Compound  Symmetry  Method  Result  observed
O'3-sodium nickel dioxide  -  r2SCAN+U  density 4.80 g/cm³; energy above competing phases -28 meV/atom  density = 4.72 g/cm³ (monoclinic low-temperature form)
Cs3Tl2InBi2  No. 63  GGA-PBE  density 5.37 g/cm³; cohesive energy 1.97 eV/atom  -
Cs2NaCrP2  No. 72  r2SCAN+rVV10  density 3.94 g/cm³; cohesive energy 2.76 eV/atom; states at Fermi level 0.273 per eV per atom  -
Cu3Au-type PtCu3  -  GGA-PBE  density 12.37 g/cm³; energy above competing phases -26 meV/atom; cohesive energy 4.16 eV/atom; states at Fermi level 0.44 per eV per atom  -
Sr2CdUO6  P21/c  r2SCAN meta-GGA  density 6.88 g/cm³; energy above competing phases 2 meV/atom; cohesive energy 5.69 eV/atom  -
FrLiCl2  I-4m2  r2SCAN+rVV10  density 4.45 g/cm³  -
Cs4BSe2I3  No. 10  r2SCAN meta-GGA  density 3.96 g/cm³; energy above competing phases 45 meV/atom; cohesive energy 3.12 eV/atom  -
betaII-dilithium manganese silicate  -  r2SCAN meta-GGA  density 3.20 g/cm³; energy above competing phases -24 meV/atom; cohesive energy 5.35 eV/atom  -
Y3Pd4Si4  No. 71  r2SCAN meta-GGA  density 6.82 g/cm³; energy above competing phases 35 meV/atom; cohesive energy 5.29 eV/atom; states at Fermi level 0.56 per eV per atom  -
Co3Ni3Pt2  R-3m  GGA-PBE  density 12.58 g/cm³; energy above competing phases 18 meV/atom; cohesive energy 5.11 eV/atom; states at Fermi level 1.02 per eV per atom  -
LuCuSn  No. 216  GGA-PBE  density 9.07 g/cm³; energy above competing phases -88 meV/atom; cohesive energy 4.16 eV/atom; states at Fermi level 0.16 per eV per atom  -
FeO3  No. 221  r2SCAN+U  density 3.46 g/cm³; energy above competing phases 748 meV/atom; states at Fermi level 0.73 per eV per atom  -
LiNiFe4O8  R3m  r2SCAN+U  density 4.84 g/cm³; energy above competing phases 65 meV/atom  -
Cs3Mo2F9  No. 160  r2SCAN meta-GGA  density 4.66 g/cm³; cohesive energy 4.38 eV/atom  -
Rb3AuTe2  No. 167  GGA-PBE  density 4.11 g/cm³; cohesive energy 2.59 eV/atom  -
Pb2IF3  Cmcm  r2SCAN meta-GGA  density 6.72 g/cm³; energy above competing phases 40 meV/atom; cohesive energy 3.67 eV/atom  -